DFT results

1. corundum (Al2O3), Zn(Al)–H(i) pair, spin magnetic moments of 1 and 0 μB in charge states -1 and -2, respectively: DD-r²SCAN (remark: one charge is never the lowest (negative U); the pair isn't bound at some charges) double acceptor level (-1/-2) above E_v 6.38 eV, double acceptor level (-1/-2) below E_c 3.77 eV
2. diamond cubic Si [Fd-3m], Al on Si's site next to S on Si's site, net spin 0 μB at charge +1 and 1 μB at charge 0: HISS (remark: this method missed its lab check) donor level (+1/0) above E_v 1.10 eV, donor level (+1/0) below E_c 0.31 eV
3. Al7BN8 [Cm], Nb(Al), ordered-alloy cell, site 4b, N coordination number 4, mean interatomic distance to these N atoms 1.90 Å: DD-RSH-CAM (remark: less sure for a partly filled d or f shell; the carriers may be the host's own; a charge may not be stable) double acceptor level (-1/-2) above E_v 5.07 eV, double acceptor level (-1/-2) below E_c 0.82 eV
4. Bi3SbTe6 [R-3m], Sn(Te), ordered alloy, Wyckoff position 6c coordinated by 3 Bi atoms at 3.07 Å on average: r²SCAN+rVV10 with HSE06 band edges (remark: a charge may not be stable; spin-orbit coupling matters here, and is left out; this method missed its lab check) transition level (+4/0) above E_v 0.20 eV, transition level (+4/0) below E_c 0.50 eV
5. quartz (SiO2) [P3221], Sn(Si)–H(i) pair, charge-state-specific ground-state geometry: DD-r²SCAN (remark: not checked against measurements) acceptor level (0/-1) above E_v 6.24 eV
6. B1 MgO, Li(Mg)–Li(Mg) pair, charge-state-specific ground-state geometry: DD-r²SCAN (remark: the pair may not be bound; not checked against measurements) double acceptor level (-1/-2) above E_v 2.13 eV, dε(-1/-2)/dP, referenced to the VBM 8 meV/GPa, pressure coefficient of the (-1/-2) transition level relative to the conduction band, as depth below the CBM 57 meV/GPa
7. As2Se3 [C2/m], Ca(As), 4i Wyckoff site, 6 Se neighbours, mean distance 2.68 Å: HSE06 + a hydrogenic model with r²SCAN's band mass (remark: this method missed its lab check) acceptor level (0/-1) above E_v 0.00 eV, acceptor level (0/-1) below E_c 1.02 eV
8. anatase TiO2 [I41/amd], Cu(Ti), spin magnetic moments of 2 and 1 μB in charge states -1 and -2, respectively: hybrid DFT (HSE06) double acceptor level (-1/-2) above E_v 1.64 eV, double acceptor level (-1/-2) below E_c 2.04 eV
9. ordered Ga0.875Al0.125As [F-43m], Zr(Al), alloy with ordered site occupancies: DD-RSH-CAM (remark: spin-orbit coupling matters here, and is left out; less sure for a partly filled d or f shell; this method missed its lab check) donor level (+1/0) above E_v 1.15 eV, donor level (+1/0) below E_c 0.56 eV
10. ordered Ga0.5Al0.5Sb [P-4m2], Fe(Ga), alloy with ordered site occupancies: r²SCAN+rVV10 with HSE06 band edges (remark: spin-orbit coupling matters here, and is left out; less sure for a partly filled d or f shell; this method missed its lab check) acceptor level (0/-1) above E_v 0.52 eV, acceptor level (0/-1) below E_c 0.57 eV
11. Al2MgO4 spinel [Fd-3m], Rh(Mg): hybrid DFT (HSE06) (remark: less sure for a partly filled d or f shell; the host's gap may be too narrow) acceptor level (0/-1) above E_v 5.33 eV, acceptor level (0/-1) below E_c 1.85 eV, transition level (-1/-3) above E_v 6.71 eV, transition level (-1/-3) below E_c 0.48 eV
12. m-HfO2, La(Hf)–Cu(i) pair, total magnetic moment 0 μB for q = 0 and 1 μB for q = -1, metastable configuration at q = 0: HISS (remark: one charge is never the lowest (negative U); this method missed its lab check) acceptor level (0/-1) above E_v 5.93 eV, acceptor level (0/-1) below E_c 0.65 eV